Computed values

compound  space group  theory  result  expt.
C40H34N4  P-1  r²SCAN+rVV10  mean atomic volume 8.9 Å³ per atom  -
cubic MgIrAgZn  No. 216  r²SCAN  average QTAIM charge of Mg 1.61 e; average QTAIM charge of Ir -1.57 e; average QTAIM charge of Ag -0.42 e; average QTAIM charge of Zn 0.39 e  -
Mg5Ta3N8  R-3m  r²SCAN  Ta 5d electron count per atom (filled states) 2.8; centre of gravity of the occupied Ta 5d states with respect to the Fermi energy -5.47 eV; N 2p electron count per atom (filled states) 4.5; centre of gravity of the occupied N 2p states with respect to the Fermi energy -4.55 eV  -
Fe3Co2Pt3  Immm  r²SCAN  C44 113 GPa; C55 81.6 GPa; C66 113 GPa  -
monoclinic Zr6C3ON2  No. 12  r²SCAN  ħω_p 4.86 eV; rms band velocity at the Fermi level 6.80 ×10⁵ m/s; bulk resistivity × electron mean free path 14.9 ×10⁻¹⁶ Ω m²; lowest Drude plasma frequency 4.18 eV; plasma frequency along the direction where it is highest 5.68 eV; ρ0λ along the best axis 11.4 ×10⁻¹⁶ Ω m²  -
hilgardite-type Eu2B5O9Cl  -  r²SCAN  E_hull 0.0 meV per atom; E_coh 6.49 eV/atom; ρ 4.27 g/cm^3  density = 4.3 g/cm³ (single crystal, measured density)
RbSrTaSe4  P21/m  r²SCAN+rVV10  absolute value of the nuclear quadrupole coupling constant of strontium 27.9 MHz; maximum strontium nuclear quadrupole resonance (NQR) frequency 4.58 MHz; principal EFG component Vzz at the Ta site -8.36 ×10²¹ V/m²; quadrupole asymmetry parameter for tantalum 0.80; absolute value of the nuclear quadrupole coupling constant of tantalum 641 MHz; maximum tantalum nuclear quadrupole resonance (NQR) frequency 128 MHz  -
orthorhombic MnSnS3  No. 62  r²SCAN+rVV10  d ln μ/d ln V of the magnetic moment μ 0.28; bulk modulus 33.9 GPa  -
MnFe(BO3)2  P-1  r²SCAN+U  heat of formation -2.26 eV/atom  -
orthorhombic CsWAsO6  No. 46  r²SCAN shifted to the HSE06 gap  direct optical absorption onset E_onset at 1 μm⁻¹ 4.09 eV; calculated optical absorption onset relative to Eg 0.27 eV; direct optical absorption onset E_onset at 10 μm⁻¹ 4.35 eV; direct contribution to the absorption coefficient at 589 nm 0.00 per μm; ideal solar cell efficiency η (thickness L = 0.5 μm, direct absorption) 0.0 %  -
TlAg2AuF8  P-1  r²SCAN with spin–orbit coupling  spin splitting of the valence band 0.00 meV; valence-band spin-splitting coefficient α 0.00 eV Å; CB spin splitting 0.00 meV; spin-splitting strength α in the conduction band 0.00 eV Å  -
trigonal NaLiSbCl6  No. 163  r²SCAN+rVV10 shifted to the HSE06 gap  calculated optical absorption onset relative to Eg 1.88 eV; direct optical absorption onset E_onset at 10 μm⁻¹ 4.82 eV; direct contribution to the absorption coefficient at 589 nm 0.00 per μm; ideal solar cell efficiency η (thickness L = 0.5 μm, direct absorption) 1.8 %  -
In2NpI4Br2  C2/m  r²SCAN+rVV10 shifted to the HSE06 gap  calculated optical absorption onset relative to Eg 0.17 eV; direct optical absorption onset E_onset at 10 μm⁻¹ 2.57 eV; direct contribution to the absorption coefficient at 589 nm 2.5 per μm; ideal solar cell efficiency η (thickness L = 0.5 μm, direct absorption) 21.1 %  -
monoclinic C6H6BrClKNO3S  No. 14  r²SCAN+rVV10  nearest-neighbour O–H distance 0.98 Å; nearest-neighbour C–H distance 1.08 Å; nearest-neighbour C–C distance 1.39 Å; nearest-neighbour O–S distance 1.46 Å; nearest-neighbour N–S distance 1.59 Å; nearest-neighbour C–Cl distance 1.74 Å  -
rhombohedral Rh2CuSn4  No. 166  r²SCAN  ε1 at 633 nm -2.9; imaginary part of the dielectric constant at a wavelength of 633 nm 17  -
triclinic C12H24Cl2CuMn2N4O8  No. 2  r²SCAN+rVV10  local magnetic moment on Cu 0.63 Bohr magnetons  -
CuTa4Te4Se4  F-43m  r²SCAN  lightness (L*) 59; CIELAB red-green coordinate a* 8; CIELAB b* -5; chroma in the CIE L*a*b* colour space 9  -
monoclinic SrCuAlS3  No. 11  r²SCAN  heat of formation -1.36 eV/atom  -
Rb2Y2TeS3  P3m1  r²SCAN+rVV10  electron band mass 0.59 m0  -
delta-TaN  No. 225  r²SCAN  density of electronic states at εF 0.37 per eV per atom  -
tetragonal RhAgSn4  No. 140  r²SCAN  Sn 5p electron count per atom (filled states) 2.5; centre of gravity of the occupied Sn 5p states with respect to the Fermi energy -3.72 eV  -
triclinic C15H26Br2N2Zn  No. 1  r²SCAN+rVV10  shear modulus μ 5.7 GPa; Young's modulus of elasticity 14.9 GPa; Poisson ratio 0.30; ρ 1.88 g/cm^3; bulk modulus 12.3 GPa; AU 2.5  -
PdNb4Se8  P63/mmc  r²SCAN  nearest-neighbour Nb–Se distance 2.58 Å; nearest-neighbour Pd–Se distance 2.61 Å  -
cubic PtBe5  No. 216  r²SCAN  mean atomic volume 8.8 Å³ per atom  -